Computed values

Ru (P63/mmc, No. 194), brittle cleavage along a (0001) sheet of Ca solutes occupying Ru lattice sites, Γ_Ca = 3.95 nm⁻² (1 per 4 primitive 2D cells), cell charge q = 0, cleaved between atomic planes spaced by 2.13 Å; DFT-r2SCAN (remark: not checked against measurements); change in work of separation per Ca solute atom vs. the undoped crystal, without surface relaxation -1.53 eV; theoretical cohesive strength for rigid-block separation 31.7 GPa; relative change in peak traction with respect to the pure crystal -20.0 %